DFT results

Pd5InAl2 [#55] by r2SCAN+rVV10 => bulk modulus B 166 GPa
ScTa4C5 [#87] by DFT (r2SCAN) => volume 11.2 A^3/atom
MgSnF4 [#52] by DFT (r2SCAN) => formation energy per atom -3.09 eV/atom
NiPt2Cu [#166] by DFT (r2SCAN) => ρ 15.74 g/cm3, energy above the lowest-energy combination of other phases 25 meV/atom, E_coh 5.11 eV/atom, N(EF) 0.69 per eV per atom
NaCa4Mg2ScS8 [C2/m] by DFT (r2SCAN) => ε∞ (r2SCAN) 4.91
Y3O4F [#166] by hybrid DFT (HSE06) => computed lowest direct bandgap 6.32 eV
BaCuP [P63/mmc] by DFT (r2SCAN) => bulk modulus B 63 GPa
YPdSb [#186], (10-12)-oriented surface by RPBE => H adsorption energy (RPBE) -0.85 eV